Simulation summary

Task: estimate the r2SCAN meta-GGA result for the (100) surface of TiSi (space group Cmmm) (10.8 Å film) (remark: doubtful: it includes the strain energy of another functional's geometry).
Answer: surface formation energy 1.53 J m-2

Q: What does r2SCAN meta-GGA give for the (110) NaCl-type gadolinium monosulfide surface (d_slab = 7.8 Å) (remark: not the ground state; doubtful: it includes the strain energy of another functional's geometry)?
A: The surface formation energy is 1.10 J m-2.

Q: What does DFT (PBEsol) give for the (100) tetragonal ZnPbPF surface (space group P4/nmm) (d_slab = 7.9 Å)?
A: The surface formation energy is 0.51 J m-2.

Task: estimate the DFT (PBEsol) result for the (110) tetragonal Ru2TaTi surface (space group P4/mmm) (d_slab = 6.6 Å) (remark: doubtful: it includes the strain energy of another functional's geometry).
Answer: surface formation energy 2.61 J m-2

Q: What does PBE+D3(BJ) give for the (110) zinc blende aluminum arsenide surface (d_slab = 12.2 Å)?
A: The surface formation energy is 0.96 J m-2.

Q: What does MEAM (force field) give for the (010) monoclinic FeCo surface (space group P21/m) (d_slab = 6.0 Å)?
A: The surface formation energy is 2.28 J m-2.

Q: What does PET-MAD-S 1.6 (machine-learned potential) give for the (111) L12 Ga3Lu surface (d_slab = 9.6 Å)?
A: The surface formation energy is 1.11 J m-2.

Task: estimate the DFT (PBE) result for the (001) monoclinic NiCo2Fe2 surface (space group C2/m) (d_slab = 16.4 Å).
Answer: surface formation energy 2.55 J m-2

Q: What does DFT (PBEsol) give for the (110) c-boron nitride surface (d_slab = 9.0 Å) (remark: doubtful: it includes the strain energy of another functional's geometry)?
A: The surface formation energy is 3.14 J m-2.

Q: What does DFT-LDA give for the (100) orthorhombic NiPdB surface (space group Pmn21) (d_slab = 6.1 Å) (remark: doubtful: it includes the strain energy of another functional's geometry)?
A: The surface formation energy is 2.42 J m-2.

Task: estimate the DFT-LDA result for the (110) surface of NbZrCN (space group P4/mmm) (6.7 Å film) (remark: doubtful: it includes the strain energy of another functional's geometry).
Answer: surface formation energy 1.83 J m-2

Q: What does PET-OMat-S (machine-learned potential) give for the (100) surface of TaGa3 (space group I4/mmm) (3.8 Å film)?
A: The surface formation energy is 1.36 J m-2.

Task: estimate the SevenNet-0 (machine-learned potential) result for the (001) surface of GdGaO3 (space group C2/m) (17.3 Å film).
Answer: surface formation energy 1.63 J m-2

Q: What does DFT (PBEsol) give for the (110) orthorhombic ordered NiGe0.5Si0.5 surface (space group Pmm2) (d_slab = 9.1 Å) (remark: doubtful: it includes the strain energy of another functional's geometry)?
A: The surface formation energy is 1.15 J m-2.

Task: estimate the DFT (PBE) result for the (010) monoclinic SnGe2SeTe2 surface (space group Cm) (d_slab = 4.2 Å).
Answer: surface formation energy 0.13 J m-2

Q: What does DFT (PBE) give for the (110) surface of L10 PtFe (space group P4/mmm) (9.5 Å film) (remark: doubtful: it includes the strain energy of another functional's geometry)?
A: The surface formation energy is 2.14 J m-2.